DFT results

compound & system & method & remark & ΔBE(O 1s) relative to the O mean in the defect-free film [eV] \\
\hline
amorphous In-Zn mixed oxide with a molar In-to-Zn ratio of 2:1 & O atom (neighbours In at 2.08 Å (which has 5 O), In at 2.18 Å (5 O), In at 2.24 Å (6 O), In at 2.53 Å (6 O); 1.98 Å from the defect) at an O vacancy (charge +2; the missing O was bonded to 3 In; nearest metals In at 2.0 Å, In at 2.0 Å, In at 2.2 Å, In at 3.4 Å and In at 3.4 Å) & LAK ΔSCF on r²SCAN geometries & not checked against measurements; a learned potential made the glass; without the cell's charged background, about 0.2 eV higher per unit of positive charge & 0.21 \\
amorphous In-Ga-Zn oxide (In:Ga:Zn = 1:1:4) & O atom (neighbours Ga at 1.91 Å (which has 4 O), Ga at 1.98 Å (4 O), Zn at 2.03 Å (4 O), In at 2.29 Å (5 O); 3.05 Å from the defect) at an O vacancy (charge +2; the missing O was bonded to 2 In and 2 Zn; nearest metals Zn at 2.2 Å, Zn at 2.2 Å, Ga at 2.7 Å, In at 2.8 Å and In at 2.9 Å) & HSE06 ΔSCF on r²SCAN geometries & not checked against measurements; a learned potential made the glass; without the cell's charged background, about 0.2 eV higher per unit of positive charge & 0.83 \\